Cs2FeO3 (space group C2/c) (double counting: following, kelvin: 600) was studied in PBEsol+DMFT at 600 K, where its magnetic-ion contribution to the states at the poorer edge of that gap equals 39 %.
NiPO4 (space group C2/c) (double counting: following, kelvin: 600) was studied in PBEsol+DMFT at 600 K, where its magnetic-ion contribution to the states at the poorer edge of that gap equals 52 %.
La2CuO4 (space group Cmce) (double counting: following, kelvin: 600) was studied in PBEsol+DMFT at 600 K, where its magnetic-ion contribution to the states at the poorer edge of that gap equals 70 %.
Within PBEsol+DMFT at 600 K, HgCr2O4 (space group Fd-3m) (double counting: following, kelvin: 600) is found to have a magnetic-ion contribution to the states at the poorer edge of that gap of 0.0 %.
Within PBEsol+DMFT at 600 K, CsAgCoTe2 (space group Cccm) (double counting: following, kelvin: 600) is found to have a magnetic-ion contribution to the states at the poorer edge of that gap of 57 %.
3R-AgFeO2 was studied in PBEsol+DMFT at 600 K, where its magnetic-ion contribution to the states at the poorer edge of that gap equals 6 %.
Mn2O3 (space group R-3) (double counting: following, kelvin: 600) was studied in PBEsol+DMFT at 600 K, where its magnetic-ion contribution to the states at the poorer edge of that gap equals 51 %.
KNa2Ni3O6 (space group C2/m) (double counting: following, kelvin: 600) was studied in PBEsol+DMFT at 600 K, where its magnetic-ion contribution to the states at the poorer edge of that gap equals 49 %.
FeS (space group R32) (double counting: following, kelvin: 600) was studied in PBEsol+DMFT at 600 K, where its magnetic-ion contribution to the states at the poorer edge of that gap equals 0.0 %.
Cs3FeBr5 (space group I4/mcm) was studied in PBEsol+DMFT at 600 K, where its magnetic-ion contribution to the states at the poorer edge of that gap equals 85 %.
infinite-layer SrFeO2 (space group P4/mmm) (double counting: following, kelvin: 600) was studied in PBEsol+DMFT at 600 K, where its magnetic-ion contribution to the states at the poorer edge of that gap equals 0.0 %.
TlLaMnO4 (space group P4/nmm) (double counting: following, kelvin: 600) was studied in PBEsol+DMFT at 600 K, where its magnetic-ion contribution to the states at the poorer edge of that gap equals 47 %.
K2NiF4-type Sr2FeO4 (double counting: following, kelvin: 600) was studied in PBEsol+DMFT at 600 K, where its magnetic-ion contribution to the states at the poorer edge of that gap equals 0.0 %.
Within PBEsol+DMFT at 600 K, ZnV2O4 (space group I41/a) (double counting: following, kelvin: 600) is found to have a magnetic-ion contribution to the states at the poorer edge of that gap of 87 %.
MnTiBr4 (space group P-3m1) (double counting: following, kelvin: 600) was studied in PBEsol+DMFT at 600 K, where its magnetic-ion contribution to the states at the poorer edge of that gap equals 91 %.
Within PBEsol+DMFT at 600 K, Na2FeO3 (space group C2/m) (double counting: following, kelvin: 600) is found to have a magnetic-ion contribution to the states at the poorer edge of that gap of 41 %.
Ca2CuO3 (space group Immm) (double counting: following, kelvin: 600) was studied in PBEsol+DMFT at 600 K, where its magnetic-ion contribution to the states at the poorer edge of that gap equals 51 %.
Within PBEsol+DMFT at 600 K, Ac2MnO4 (space group I4/mmm) (double counting: following, kelvin: 600) is found to have a magnetic-ion contribution to the states at the poorer edge of that gap of 0.0 %.
Within PBEsol+DMFT at 600 K, Li2FeO3 (space group P-1) is found to have a magnetic-ion contribution to the states at the poorer edge of that gap of 47 %.
Within PBEsol+DMFT at 600 K, HgCr2S4 (space group Fd-3m) (double counting: following, kelvin: 600) is found to have a magnetic-ion contribution to the states at the poorer edge of that gap of 58 %.
Within PBEsol+DMFT at 600 K, La2MgFeO6 (space group P21/c) (double counting: following, kelvin: 600) is found to have a magnetic-ion contribution to the states at the poorer edge of that gap of 41 %.
Within PBEsol+DMFT at 600 K, Na2CuNiO4 (space group C2/m) (double counting: following, kelvin: 600) is found to have a magnetic-ion contribution to the states at the poorer edge of that gap of 6 %.
Ba2FeRuO6 (space group I4/mmm) (double counting: following, kelvin: 600) was studied in PBEsol+DMFT at 600 K, where its magnetic-ion contribution to the states at the poorer edge of that gap equals 14 %.
Sr3NiTaO7 (space group Cmcm) (double counting: following, kelvin: 600) was studied in PBEsol+DMFT at 600 K, where its magnetic-ion contribution to the states at the poorer edge of that gap equals 0.0 %.